{"formula": "Ag2CuSbSe4", "sg": "I-42m", "xc": "DFT (PBEsol)", "remark": "without LO-TO splitting", "highest zone-center phonon frequency [cm⁻¹]": 203}
{"formula": "RbNaZn2As2", "sg": "P-3m1", "xc": "DFT-LDA", "computed band gap [eV]": 0.43}
{"formula": "Ge3Se2S", "sg": "P-1", "xc": "ωB97X", "remark": "doubtful: it includes the strain energy of another functional's geometry", "energy of mixing from GeSe and GeS in the R-3m structure [meV/atom]": 0.960}
{"formula": "SO2", "sg": "P1", "case": "at 2 GPa", "xc": "HSE06+D3", "lattice constant a [Å]": 3.784, "lattice constant b [Å]": 4.746, "lattice constant c [Å]": 5.826, "density [g/cm³]": 2.191, "mean distance to the nearest neighbour [Å]": 1.422, "shortest distance from S to its first shell of neighbours [Å]": 1.419, "experimental value": "SO2 (phase not stated) at ambient pressure: density = 1.9 g/cm³"}